Simulation summary

| compound | space group | system | method | remark | result | measured |
|---|---|---|---|---|---|---|
| Si-Ge bond oxidation in an aqueous medium with HOCl as the oxidizing agent (SiGe represented by a Si(GeH3)(OH)2-GeH3 cluster) | - | reactants plus 3 explicit H2O, etchant conc. 1 M, multistep oxidative route | r²SCAN-D4/SMD//B3LYP-D4 | this method missed its lab check | ΔG of the reactant complex vs. separated reactants (25 °C) 17.2 kJ/mol; Gibbs free energy change for forming the intermediate adduct from the separated reactants at 25 °C 51.2 kJ/mol; Gibbs energy of the second transition state relative to the separated reactants (Ge-O forms, Si-Ge breaks and O-Cl breaks, 25 °C) 49.1 kJ/mol; Gibbs free energy of the product complex relative to the separated reactants at 25 °C -394.4 kJ/mol | - |
| solid Co(C14H24N2)(C5H5) (C14H24N2 has SMILES C(C=NC1CCCCC1)=NC1CCCCC1) | - | 2 formula units per primitive cell of the P-1 molecular crystal | rev-vdW-DF2 | this method missed its lab check on differences between like compounds; this functional's sublimation energies depend on the pseudopotentials | sublimation energy at 0 K without ZPE 138.6 kJ/mol; subl. enthalpy (298 K) 134.6 kJ/mol; E_coh (relative to isolated molecules at the in-crystal geometry) 140.4 kJ/mol; negative of the monomer deformation energy in the crystal (−E_def) -1.8 kJ/mol | - |
| NiAl(110) slab, initially bare, with Cl surface coverage of 4.3 atoms per square nanometre | - | reaction Cl(g) → Cl(surface), surface unit cell of 0.92 nm² | rev-vdW-DF2//r²SCAN+rVV10 | r2SCAN+rVV10 missed its lab check | mean energy change of the reaction on going from zero to this coverage -3.33 eV | - |
| oxygen vacancy with 2 incorporated fluorine atoms near the interface of amorphous Al2O3 on amorphous In3GaZn2O8 | - | a-In3GaZn2O8 side of interface 2, d = 0.6 Å | r2SCAN | one site in one model; a lower structure may be missing; not checked against measurements | ΔE_pass relative to F2 molecules, E_F at mid-gap of a-In3GaZn2O8 (negative = exothermic) -7.23 eV; energy of the passivation reaction with 2 HF that releases H2 (negative = exothermic), E_F at midgap of amorphous In3GaZn2O8 -1.59 eV | - |
| AlN (000-1) face covered with adsorbed hydrogen | - | reaction Al(CH3)3(g) + H* → Al(CH3)2* + CH4(g) (exchange with a surface group; the molecule's C atom bonds to the surface group's H atom, and the rest of the molecule stays on the surface) at a surface N atom, H-covered to 0.75 monolayer, 1.00 nm² periodic surface cell | HSE06-D3(BJ)//r²SCAN+rVV10 | not checked against measurements | pre-reaction adsorption energy, negative when bound -2.47 eV; energy change on going from the separated reactants to the separated products -1.85 eV; reaction energy excluding product desorption (separated reactants to adsorbed products) -2.09 eV; ΔE_des of the gaseous product 0.24 eV | - |
| amorphous multicomponent oxide with In, Ga and Zn cations in a mole ratio of 1:3:2 | - | 96 O atoms, undefected host, quenched structure no. 7 | LAK on r²SCAN geometries | such values missed their lab check; a learned potential made the glass | absolute oxygen-17 quadrupolar coupling C_Q averaged over all oxygen atoms 3.99 MHz; average magnitude of C_Q(¹⁷O) for the 70 O atoms bonded to 3 metals 4.60 MHz; average magnitude of C_Q(¹⁷O) for the 25 O atoms bonded to 4 metals 2.22 MHz | - |
| I-covered Pt(111) at a coverage of 3.7 I atoms/nm², starting from the clean surface | - | removal of one surface atom as PtI2(g), surface unit cell of 0.80 nm² | r²SCAN+rVV10 | not checked against measurements; an upper bound | energy required for removal at the least strongly held site found, any ligands being taken from the surface 6.59 eV | - |
| amorphous HfO2 with 6.7 OH per nm² | - | band of the bend of OH bonded to two Hf (the 5th highest in wavenumber of 5 such; one mode per cell), 1.2 nm² cell | PBEsol | not checked against measurements; one small patch, and a learned potential made the glass | infrared intensity per cell for polarization perpendicular to the surface 62 km/mol | - |
| cyclo[C(CH2CH3)(SiI2)CHCHCHCH]* on Ni-terminated δ-Ni2Si(100) (b < a < c setting) | - | - | optB88-vdW//rev-vdW-DF2 | the same calculation in rev-vdW-DF2 missed its lab check; some starts fell apart, so it may be short-lived | formation energy relative to CH4(g), SiH4(g), HI(g) and H2(g) 2.34 eV | - |
| rutile tin dioxide | - | Ga_Sn center, charge -1, atom: O with 1 Ga at 2.01 Å and 2 Sn at 2.03 to 2.05 Å, 2.0 Å from the defect | r2SCAN | - | ground-state Bader charge of O -1.29 e; shift in the QTAIM atomic charge of O from its value in the defect-free crystal 0.00 e | - |
| amorphous Si3N4 (NH2: 4.3 nm⁻², NH: 4.3 nm⁻²) | - | surface N atom (bonded to 2 H and Si, and to Si of the adsorbate; donating an H bond to N; 0.1 Å above the adsorbate-free surface's top heavy atom) beside intact adsorbed Si2Cl6, areal coverage of 0.86 per square nanometer | r²SCAN ΔSCF on r²SCAN+rVV10 geometries | its lab check passed, but had no case like this; one small patch, and a learned potential made the glass; the surface is metastable, as it has a lower form | BE(N 1s) relative to E_vac of the surface prior to adsorption (single-line experimental calibration) 404.13 eV; binding energy offset of the nitrogen 1s photoemission peak from the substrate's own peak 3.11 eV; initial-state contribution to the N 1s core-level shift relative to the substrate peak 2.63 eV; screening component of the substrate-referenced nitrogen 1s binding-energy shift 0.48 eV | - |
| gaseous V(OMe)4 | - | name: tetramethoxovanadium | B2GP-PLYP-D3(BJ)//ωB97X-D3(BJ) | not checked against measurements | VIE 6.72 eV; first adiabatic ionization energy 6.22 eV; E(neutral) − E(anion) with both at the neutral equilibrium geometry 0.11 eV; electron affinity (adiabatic) 1.03 eV; anion vertical detachment energy 1.67 eV | - |
| wurtzite GaN with Ca on 16.7% of the cation sites and Hf on 16.7% of the cation sites | - | stress-free, one quasi-random Ga32Ca8Hf8N48 cell, single domain | HSE06 | not checked against measurements | stiffness matrix element C11 251 GPa; stiffness matrix element C12 122 GPa; stiffness matrix element C13 108 GPa; stiffness matrix element C33 222 GPa; stiffness matrix element C44 70 GPa | - |
| O at the Σ3 (111)[1-10] symmetric tilt grain boundary in fcc Ir | - | one solute atom per 0.77 nm² | PBEsol | only its sign in r2SCAN was checked against measurements | Rice-Wang change in work of separation per solute atom, solute at its most stable site on either fracture surface (negative if embrittling) -3.91 eV | - |
| gaseous Fe(CO)4(PH3) | - | name: tetracarbonyl(phosphine)iron | ωB97X-D3(BJ) | - | central atom–ligand distance d(Fe–C) 1.795 Å; Fe–P distance 2.196 Å; smallest angle between two Fe–C bonds at the same Fe atom 91 deg; maximum C-Fe-C angle 120 deg; smallest carbon–iron–phosphorus angle 89 deg; max. bond angle C-Fe-P 180 deg | - |
| gaseous Ti(C5Me5)(NMe2)3 | - | - | PBE0-D3(BJ) | - | dipole moment 0.92 D; orbital energy of the HOMO -5.13 eV; calculated E_LUMO − E_HOMO 4.41 eV; ZPE correction to the electronic energy 1231.6 kJ/mol; standard molar entropy at 298 K 723 J/(mol K); ω of the strongest IR band (harmonic) 2969 cm-1 | - |
| an O vacancy in amorphous InGaZnO4 of low density (5.24 g/cm³) | - | 168-atom sample no. 7 | HSE06 (relaxed in HSE06) + transition-state theory with r²SCAN prefactors | a learned potential made the glass; not checked against measurements; corrected for the glass's own relaxation; a lower path may be missing | E_a of defect diffusion in charge state +2, 100–400 °C 1.41 eV; log10 of the pre-exponential factor of the diffusion coefficient in cm²/s, q = +2, from 100 to 400 °C -0.2 | - |
| zinc blende Ga0.75Sc0.25N with Al on 33.3% of the cation sites | - | stress-free, one quasi-random Ga20Al16Sc12N48 cell | r2SCAN | - | a-axis lattice constant 4.549 Å | - |
| Ce-doped polar orthorhombic ZrO2 (Pca2₁) with Ce on 6.25% of cation sites | - | biaxially strained (+1%) (001) film, single Zr30Ce2O64 SQS, coherent polarization reversal by exchange of the polar and nonpolar spacer layers | r2SCAN | the same calculation in r2SCAN+rVV10 missed its lab check; real films switch at far lower fields | E_c (intrinsic, max. path slope, forward) 8.2 MV/cm; intrinsic coercive field for backward switching, from the steepest slope of the energy path 8.0 MV/cm | - |
| the gas-phase dissociative ionization e⁻ + GaMe(NH2) → Ga(NH2)⁺ + CH3 + 2 e⁻ | - | - | PBE0-D3(BJ)//ωB97X-D3(BJ) | not checked against measurements | thermodynamic threshold energy at 0 K 9.60 eV | - |
| a Si dangling bond (backed by three Si) near the interface of Al2O3 on Si(001) | - | 0.5 Å into the Si from interface 2, the lower (001) face of Si against Al2O3, total charge 0, reaction: Si• + HF → Si-F + H | r2SCAN | one path at one site in one model; the released atom ends up bonded, not free; an end point may not be fully relaxed; more than one step, with one saddle converged; not checked against measurements | forward energy barrier 0.28 eV | - |
| amorphous multicomponent oxide with In, Ga and Zn cations in a mole ratio of 4:2:3 | - | O atom (bonded to 2 In and 1 Ga; 2.87 Å from the defect) at interstitial H (charge +1; as a hydroxyl; nearest metals Ga at 2.3 Å, Zn at 2.4 Å, Ga at 2.8 Å, In at 3.1 Å and Zn at 3.2 Å) | r2SCAN | such values missed their lab check; a learned potential made the glass | C_Q(¹⁷O) 3.26 MHz; asymmetry parameter η of the electric field gradient tensor 0.57 | - |
| fully strained Si0.75Ge0.25(001)-(2×1) on the Si lattice, Cl-covered, in-plane strain −1.0% | - | reaction GeH4(g) + Cl* → H* + GeH3Cl(g) (exchange with a surface group; the two bonds swap partners) at a surface Si atom, surface cell area 2.36 nm² | r²SCAN+rVV10 | one random arrangement of the alloy | ZPE correction to the activation barrier, relative to the adsorbed state 0.00 eV; zero-point energy correction to the transition-state energy relative to the separated reactants 0.02 eV; zero-point correction to E_ads before reaction 0.02 eV; zero-point energy correction to the reaction energy from the separated reactants to the separated products 0.03 eV | - |
| SiBr3I* → SiBr3* + I* on the Si-terminated tetragonal WSi2(112) surface | - | - | RPBE//rev-vdW-DF2 | - | apparent activation energy relative to the gas-phase reactant 0.43 eV | - |
| clean (100) surface of TiN | - | surface Ti atom (bonded to 5 N, and to C of the adsorbate; 0.1 Å below the adsorbate-free surface's top heavy atom; one of 2 alike) beside intact adsorbed benzaldehyde, areal coverage of 0.86 per square nanometer | PBEsol ΔSCF on r²SCAN+rVV10 geometries | its lab check passed, but had no case like this | binding energy offset of the titanium 2p3/2 photoemission peak from the substrate's own peak 0.11 eV | - |
| RhAl (rhodium aluminide) | Pm-3m, cubic | self-supporting film (orientation (110), thickness 0.63 nm), 3-atomic-layer slab, ordered N adsorption on the top side at a coverage of 8 × 10¹⁴ atoms/cm² | PBEsol on rescaled r²SCAN geometries | this method missed its lab check on elements' work functions | average work function of the top and bottom surfaces 5.44 eV | - |
| one Al atom on free-standing monolayer 1H-WS2 with a vacancy of one W and three of its S neighbours (cut from the upper face) | - | - | r²SCAN+rVV10 | not checked against measurements; leaving the opening costs more | top-to-bottom penetration barrier (E_b) from the as-landed adsorbed state 1.57 eV; penetration barrier from below, relative to the landing site 0.01 eV | - |
| (101) face of alpha-cristobalite SiO2 carrying 4.9 hydroxyls per square nanometre as single silanols | - | Cl atom (in C3H7Cl2HfO; bonded to Hf; accepting an H bond from O; one of 2 alike) of the adsorbed product of the step O-HfCl3* + iPrOH → O-HfCl2(OiPr)* + HCl (earlier: HfCl4 binds at O-H and loses Cl as HCl), areal coverage of 0.61 per square nanometer | HSE06 ΔSCF on r²SCAN+rVV10 geometries | its lab check passed, but had no case like this; the product may have lower forms | BE(Cl 2p3/2) relative to E_vac of the surface prior to adsorption (single-line experimental calibration) 204.78 eV | - |
| additional rhodium atom in the amorphous Ta75Si25 matrix | - | inserted into the largest voids, then relaxed, average over sites | r2SCAN | a learned potential made the glass | Q_B(Rh) at the TS of the lowest-E_a hop -1.46 e; atomic volume of Rh from Bader analysis, saddle point of the easiest hop 19.2 Å3; Rh magnetic moment at the saddle point of the easiest hop 0.0 μB; distance from Rh to its nearest atom at the easiest hop's saddle 2.36 Å | - |
| Janus 2H MoSSe monolayer (no substrate) with substitutional O_Se | - | - | HSE06 | not checked against measurements | zero-charge defect formation energy, reservoirs O2 gas and elemental solid Se -1.42 eV | - |
| VSi2 (vanadium disilicide) | P6222, hexagonal | (10-10) facet, outer planes as cut: V/Si2/Si/V2 at depths of 0.0/0.6/1.3/2.0 Å | r²SCAN+rVV10//rev-vdW-DF2 | not checked against measurements | workfunction 3.89 eV | VSi2 (P6222): work function 3.2 eV (298 K) |
| hydroxylated wurtzite ZnO(0001) (5.6 bridging OH nm⁻²) | - | reaction O-H* + SiH(NMe2)3 → O-SiH(NMe2)2* + HNMe2 (first ligand exchange), surface cell area 1.08 nm² | r²SCAN+rVV10 | this method missed its lab check on barriers; a higher saddle may lie on the way; the polar slab has an unscreened field | barrier height referenced to the adsorbed state 0.81 eV; E_TS relative to separated reactants -0.55 eV; reverse reaction barrier relative to the adsorbed product state 0.16 eV; overall kinetic barrier for reaction and desorption (largest cumulative climb between any state and a later one) 1.34 eV | - |